Calculated properties

- ZrN (Fm3̄m, No. 225), V_Zr–F complex, F next to 3 Zr and 4 N: r2SCAN (remark: not checked against measurements) binding energy of interstitial fluorine to the vacancy excluding ZPE (positive for attraction) 1.40 eV, binding energy Eb between the vacancy and the F interstitial (zero-point vibrations included, positive if binding is favourable) 1.42 eV